DFT results

| compound | symmetry | case | functional | remark | result |
|---|---|---|---|---|---|
| amorphous In-Ga-Zn oxide (In:Ga:Zn = 2:3:1) | - | Zn atom (with a share of the trapped electrons; neighbours O at 1.96 and 2.02 Å; H at 1.84 Å; nearest metal Ga at 2.46 Å; 1.58 Å from the defect) at an O vacancy holding one H (charge -1; as H on metal; the missing O was bonded to 1 In, 2 Ga and 1 Zn; nearest metals Zn at 1.6 Å, Ga at 2.0 Å, Ga at 2.1 Å, In at 2.5 Å and Ga at 2.9 Å) | DFT-r2SCAN | a learned potential made the glass; it may ionize in a larger cell; metals trap two of the electrons, and in HSE06 such forms are almost never as stable as charge +1 | additional s electron count in the atom's sphere compared with its defect-free value 0.07 |
| SiH2(NHtBu)2 adsorbed on bare rutile TiO2(110) | - | intact molecule, surface coverage 0.65 nm^-2 | r2SCAN+rVV10 | at best metastable, as a reacted form is lower in r2SCAN+rVV10 | shortest N-Ti bond length between adsorbate and surface 2.37 Å; shortest N-H···O hydrogen bond length, from adsorbate H to acceptor O 1.98 Å; maximum change in Si–N bond length upon adsorption 0.078 Å; maximum change in C–N bond length upon adsorption 0.075 Å; maximum change in N–H bond length upon adsorption 0.021 Å |
| cubic zinc selenide (ZnSe) | F-43m | Cu_i at the Zn-terminated core of the 30° Shockley partial, Burgers vector 1/6⟨112⟩, line along ⟨110⟩, glide plane (111), core structure: glide set, unreconstructed, one defect per 16.0 Å of line | DFT-r2SCAN | not checked against measurements; includes the potential of a charged line, which depends on the cell | (+1/-1) transition level above the bulk valence band maximum for the defect at the dislocation core 1.09 eV |
| intermediate in the gas-phase ligand metathesis Rh(C2H5)2Cl + Zn(C2H5)2 → Rh(C2H5)3 + Zn(C2H5)Cl | - | singlet spin state, has both the bonds the reaction breaks and those it forms, lies off the path | r2SCAN-D4//ωB97X-D3(BJ) | not checked against measurements | enthalpy minus the summed enthalpies of the isolated reactants, all at 298 K -80.5 kJ mol⁻¹ |
| (Y, W) co-doped monoclinic HfO2 (P21/c) with 6.25% Y and 3.12% W on the cation sites | - | zero stress, one Hf29Y2WO64 special quasirandom structure (SQS) | DFT-PBEsol | not checked against measurements | relative energy (polar Pca2_1 phase = 0) -52.3 meV per formula unit |
| h-La2O3(0001), bare | - | etch step HCl(g) → Cl (on 2 La) + H (on 1 O), with the surface's La-O formed (HCl splitting its H-Cl bond, starting over La and O), supercell cross-section 1.20 nm² | r2SCAN+rVV10 | not checked against measurements | E(product) − E(separated reactants) -1.95 eV |
| interface-adjacent O vacancy for o-HfO2(100) on a-SiO2 | - | 3.0 Å into the amorphous SiO2 from interface 1, at a site bonded to 2 Si, Fermi level at the VBM of orthorhombic HfO2, against O2 molecules | DFT-HSE06 | one site in one model; not checked against measurements | defect formation energy E_f for q = +2 0.84 eV; defect formation energy E_f for q = +1 3.58 eV; defect formation energy E_f for q = 0 5.42 eV |
| atomic O adsorbed on Mo(321) precovered with 6.3 Br per nm² | - | 1.11 nm² cell | optB88-vdW//rev-vdW-DF2 | the same calculation in rev-vdW-DF2 missed its lab check on clean surfaces | E_f (vs. H2O(g), H2(g)) -1.48 eV; adsorption energy difference from the bare surface (positive if weaker) 0.41 eV |